Simulation summary

LDA run on NbMoSi [Fmmm, No. 69] finished: density of states N(E) averaged over approximately EF ± 0.2 eV = 0.859 states/eV per atom
r2SCAN run on Zn3Cd [Pm-3m, No. 221] finished: density of states N(E) averaged over approximately EF ± 0.2 eV = 0.307 states/eV per atom, isotropically averaged Drude plasma energy = 11.31 eV, direction-averaged resistivity scaling figure of merit (ρ0λ) = 6.228 10⁻¹⁶ Ω m²
LDA run on PbMg2ZnSeTe3 [Amm2, No. 38], on the lattice of HgMg2ZnSeTe3 finished: density of states N(E) averaged over approximately EF ± 0.2 eV = 0.214 states/eV per atom
HSE06 run on Ca2CuAuN [P4/mmm, No. 123] finished: density of states N(E) averaged over approximately EF ± 0.2 eV = 0.371 states/eV per atom
LDA run on YNbP2 [R-3m] finished: density of states N(E) averaged over approximately EF ± 0.2 eV = 0.365 states/eV per atom, Fermi-surface average of vF = 4.543 10⁵ m/s
r2SCAN+rVV10 run on NiCu4 [I4/m, No. 87], -1.2% biaxial strain in the (001) plane finished: density of states N(E) averaged over approximately EF ± 0.2 eV = 0.403 states/eV per atom, E_strain = 1.684 meV per atom, mean in-plane stress (negative in compression) = -2.140 GPa
r2SCAN+D3(BJ) run on MgLaAg2Cu2 [P-3m1, No. 164] finished: density of states N(E) averaged over approximately EF ± 0.2 eV = 0.377 states/eV per atom
PBEsol run on BaSrZnGe [Amm2] finished: density of states N(E) averaged over approximately EF ± 0.2 eV = 0.666 states/eV per atom, Fermi-surface average of vF = 2.207 10⁵ m/s, G_Hill = 16.38 GPa, Young's modulus E in the Hill approximation = 41.31 GPa, isotropically averaged Drude plasma energy = 1.636 eV, direction-averaged resistivity scaling figure of merit (ρ0λ) = 46.17 10⁻¹⁶ Ω m²
SCAN run on VPd [P4/nmm, No. 129], on the lattice of TaPd finished: density of states N(E) averaged over approximately EF ± 0.2 eV = 1.100 states/eV per atom
r2SCAN-L run on ScZrN [P3m1, No. 156] finished: density of states N(E) averaged over approximately EF ± 0.2 eV = 0.703 states/eV per atom, Fermi-surface average of vF = 2.471 10⁵ m/s
WC run on VCo2Zn [P4/mmm, No. 123], +3% shear strain between [110] and [001] finished: density of states N(E) averaged over approximately EF ± 0.2 eV = 1.239 states/eV per atom, Fermi-surface average of vF = 1.599 10⁵ m/s
vdW-DF2 run on ZrHf3Al2C2 [P3m1, No. 156], on the lattice of ZrNb3Al2C2 finished: density of states N(E) averaged over approximately EF ± 0.2 eV = 0.374 states/eV per atom